Sn3K4Se8 (No. 68), (010) surface plane
functional: r²SCAN+rVV10
surface energy: 0.34 J/m²

Bi2WLu6 (No. 189), (11-20) surface plane
functional: DFT-r2SCAN
surface energy: 1.04 J/m²

LaSe2 (P21/c), (10-2) surface
functional: r²SCAN+rVV10
surface energy: 0.78 J/m²

Hg2CuBS4 (No. 31), (210) surface plane
functional: DFT-r2SCAN
surface energy: 0.18 J/m²

ZnMgCaP2 (No. 156), (01-12) surface plane
functional: DFT-r2SCAN
surface energy: 0.82 J/m²

Zr2Y2N3 (No. 12), (101) surface plane
functional: DFT-PBEsol
surface energy: 1.59 J/m²

Ta2HfB4 (No. 71), (100) surface plane
functional: DFT-r2SCAN
surface energy: 3.49 J/m²

IrSr3 (No. 63), (010) surface plane
functional: vdW-DF-cx
surface energy: 0.37 J/m²

GaZnCuSe3 (No. 8), (100) surface plane
functional: DFT-r2SCAN
remark: may be polar
surface energy: 0.53 J/m²

RhCr7Nd8O24 (No. 2), (201) surface plane
functional: r²SCAN+U
surface energy: 1.61 J/m²

Ge2Te3 (P-31m), (10-12) surface
functional: r²SCAN+D4
surface energy: 0.24 J/m²

Pb3MgLi5 (No. 193), (11-22) surface plane
functional: DFT-r2SCAN
surface energy: 0.52 J/m²

BeCdSe2 (No. 33), (010) surface plane
functional: r²SCAN+rVV10
surface energy: 0.50 J/m²

AlLi2BO4 (No. 82), (301) surface plane
functional: DFT-r2SCAN
surface energy: 1.35 J/m²

Al2Au6Cu (No. 69), (010) surface plane
functional: r²SCAN+rVV10
surface energy: 1.14 J/m²

ordered Hg0.125Cd0.875In2Br4 (No. 12), (10-1) surface plane
functional: DFT-r2SCAN
surface energy: 0.10 J/m²

Ag3KTe2 (No. 12), (111) surface plane
functional: r²SCAN+rVV10
surface energy: 0.39 J/m²

Fe5Ge (No. 164), (11-20) surface plane
functional: r²SCAN+rVV10
surface energy: 2.34 J/m²

PdNi7 (No. 225), (100) surface plane
functional: DFT-r2SCAN
surface energy: 2.33 J/m²

In5CuSe4S4 (No. 216), (100) surface plane
functional: DFT-r2SCAN
surface energy: 0.19 J/m²

MoCu16Ca7S16 (No. 12), (10-1) surface plane
functional: DFT-r2SCAN
surface energy: 0.68 J/m²

Be8Cd8Si16BiAs31 (P1), (100) surface
functional: DFT-r2SCAN
remark: may be polar
surface energy: 0.83 J/m²

In4As3S (I-42m), (101) surface
functional: r²SCAN+rVV10
surface energy: 0.44 J/m²

Ba7PbO16 (No. 107), (001) surface plane
functional: DFT-r2SCAN
surface energy: 0.34 J/m²

Mg3Au2Zn (Cmmm), (131) surface
functional: DFT-r2SCAN
surface energy: 0.86 J/m²

SnCr12Ba17S36 (No. 1), (011) surface plane
functional: DFT-r2SCAN
remark: may be polar
surface energy: 0.66 J/m²

Al3Ni2La (No. 63), (530) surface plane, without spin polarization
functional: DFT-r2SCAN
surface energy: 1.63 J/m²

HfRu3B (Pm-3m), (221) surface
functional: DFT-r2SCAN
surface energy: 3.00 J/m²

TiZrTe3 (No. 163), (10-10) surface plane
functional: r²SCAN+rVV10
surface energy: 0.79 J/m²

Zn4B6O13 (No. 217), (321) surface plane
functional: DFT-r2SCAN
remark: may be polar
surface energy: 1.48 J/m²

BaAl5 (P6/mmm), (21-30) surface
functional: DFT-PBEsol
surface energy: 0.89 J/m²

TlGe3SbTe5 (No. 160), (11-20) surface plane
functional: r²SCAN+rVV10
surface energy: 0.44 J/m²